* α-In2Se3 homobilayer in the AbBcA BaCcB configuration with both tetrahedrally coordinated sides at the outer surfaces, biaxially strained by -1%, stacking written from the bottom layer up, anion sites capitalized: r2SCAN+rVV10 (remark: not checked against measurements; a layer's own planes slip at some shifts, so it may keep its form only by symmetry) valence band maximum relative to the vacuum above (at 0.30 of the way from Γ to M) -5.212 eV, share of the valence band maximum on layer 1 from the bottom 56 %, share of the valence band maximum on layer 2 from the bottom 44 %, conduction band minimum relative to the vacuum above (at Γ) -4.162 eV, share of the conduction band minimum on layer 1 from the bottom 49 %, share of the conduction band minimum on layer 2 from the bottom 51 %